Crystal; System; Theory; Remark; Final-state energy relative to the isolated neutral dangling bond and gas-phase H₂ [eV]
near-interface Ga dangling bond backed by three N, Si₃N₄ on GaN(11̄00); 0.7 Å into the GaN from interface 1, total charge 0, reaction: Ga• + H2 → Ga-H + H; DFT-HSE06; "one path at one site in one model; the end was held apart, and is no minimum; not checked against measurements"; 1.74